First-principles data

orthorhombic TiMo(100) slab (Pmmn), 11.1 Å film by HISS -> vacuum work function 4.5 eV
tetragonal PtCu4(110) slab (I4/mmm), 5.8 Å film by DFT (PBEsol) -> vacuum work function 5.1 eV
hexagonal Sc3GaO(10-10) slab (P63/mmc), 21.0 Å film by r²SCAN+rVV10 -> vacuum work function 4.0 eV
tetragonal ScAsTe(100) slab (P4/nmm), 7.8 Å film by DFT-LDA -> vacuum work function 5.0 eV